Calculated properties

Ta4CoSi (space group P4/mcc), neutral Ta vacancy, 24-atom cell, from the pure elements by r2SCAN-L (remark: doubtful: it includes the strain energy of another functional's geometry) => formation energy 3.50 eV
CsAlSe₂ (space group Ama2), (110) surface plane, thickness t = 13.8 Å by PBEsol => electron affinity 2.68 eV
Ca3Al2Ge4 (space group C2/m), (110) surface, 15.4 Å film by HSE06 => calculated band gap 0.00 eV
ordered In₀.₇₅Ga₀.₂₅P₀.₅Sb₀.₅ (space group R3m), neutral In_{Ga}, simulation box of 32 atoms by HSE06 => density of states within about 0.4 eV of the Fermi level 0.025 states/eV per atom
Sr₂PtIn₆ (space group P-3m1), (10-10) surface plane, thickness t = 11.2 Å by SCAN+rVV10 (remark: doubtful) => density of states within about 0.2 eV of the Fermi level 0.407 states/eV per atom
SrAuAs (space group I41md), (110) surface, 7.7 Å film by PET-OMAD-S (machine-learned potential) => surface energy 0.64 J/m2
H₄MnPO₅F (space group P-1), neutral Vac_{O} (site 2 of 5), 24-site supercell, all Δμ = 0 relative to the elemental phases by r2SCAN+rVV10 => formation energy 4.74 eV
RbSrCl₂Br (space group P4/mbm), (101) surface plane, thickness t = 7.0 Å by LDA (remark: doubtful: the cells may differ in a second way, such as a distortion that only some of them made, so their differences needn't come from the stated change) => ionization potential 5.90 eV
Ta6Nb, (100) film, about 10 Å thick ({210} on the underlying cubic axes) by PBEsol => work function 4.18 eV
Sr5N2SeS (space group Cm) by r2SCAN => transverse speed of sound in a polycrystal 2.437 km/s, elastic Debye temperature 273.3 K
Mg₃PdAl₃Ge₂ (space group P-62m), As_{Ge}, x_As = 25% by HLE17 => density of states within about 0.4 eV of the Fermi level 0.232 states/eV per atom
BaPdGe₃ (space group I4mm), (100) surface plane, thickness t = 6.8 Å by HSE12s => calculated band gap 0.00 eV
Tl₂MnSnTe₄ (space group I-42m), (100) surface plane, thickness t = 4.2 Å by PBEsol+DMFT (remark: not the ground state) => largest lasting moment of a d shell in the paramagnet 4.821 μB, largest instantaneous moment of a d shell 4.840 μB
RbO₂F₂ (space group C2/m), (100) surface plane, thickness t = 13.3 Å by LDA => work function 6.18 eV
B20 NiSi (space group P2₁3), Bi_{Si}, on 1 of 16 sublattice sites by HSE06 => density of states within about 0.4 eV of the Fermi level 0.228 states/eV per atom
Pt3Pd2Zn4 (space group P-3m1), (11-20) surface, 4.3 Å film by PBEsol => surface energy 1.57 J/m2
Cs₂RbMnO₄ (space group Imm2), (100) surface plane, thickness t = 9.4 Å by HSE06 => calculated band gap 2.74 eV
La₂ScTe₂S₂ (space group I4/mmm) by r2SCAN => volume 27.5 Å³/atom
Cd2SnS2Se (space group P3m1), (11-20) surface, 7.9 Å film by r2SCAN => electron affinity 3.84 eV
ordered Zn₀.₅Hg₀.₅Te₀.₁₂₅S₀.₁₂₅Se₀.₇₅ (space group Pm) by MACE-MPA-0 (machine-learned potential) => bulk modulus 45 GPa
Ba₂Sr₃Ga₅Sn (space group P-6m2), As_{Sn}, on 1 of 4 sublattice sites by r2SCAN (remark: doubtful) => density of states within about 0.4 eV of the Fermi level 0.265 states/eV per atom
Co₅Pt₃Ni₆ (space group P3m1) by rev-vdW-DF2 => density of states within about 0.4 eV of the Fermi level 1.278 states/eV per atom, spin polarisation near the Fermi level -63.18 %, largest spin moment on one atom 1.775 μB
Sc₂Ni₆Si (space group C2/m), (110) surface plane, thickness t = 8.6 Å by r2SCAN+rVV10 => work function 3.78 eV
Li2TaO3 (space group C2/m), (010) surface, 8.8 Å film by PBEsol => calculated smallest direct gap 1.373 eV